PET-MAD-S 1.6 (machine-learned potential) run on In5GaP6 (No. 12) (remark: without LO-TO splitting) finished: maximum zone-center phonon frequency (no LO-TO splitting) = 339 cm-1
MACE-MPA-0+D3(BJ) (machine-learned potential) run on CBr2Se4 (No. 33), at 1.5 GPa (remark: doubtful: it relaxed to a cell whose proportions differ from the given one's by over 8%; without LO-TO splitting) finished: maximum zone-center phonon frequency (no LO-TO splitting) = 753 cm-1